Simulation summary

Formula  Symmetry  Case  experiment  Theory  Result
Al1 O3 Sc1  R3c, rhombohedral  -  Al1 O3 Sc1 (perovskite, Pnma): density = 4.28 g/cm³  DFT (PBEsol)  unit-cell edge length a 5.064 Å; unit-cell edge length c 13.15 Å; D_calc 4.091 g/cm³; average nearest-neighbor distance 1.912 Å
Mo2 Nb3 W2  Fmm2, orthorhombic  +0.75% (001) biaxial strain  -  DFT (r2SCAN)  unit-cell edge length a 3.227 Å; unit-cell parameter b 4.574 Å; unit-cell edge length c 31.81 Å; D_calc 11.86 g/cm³; average nearest-neighbor distance 2.743 Å; shortest Nb nearest-neighbour distance 2.772 Å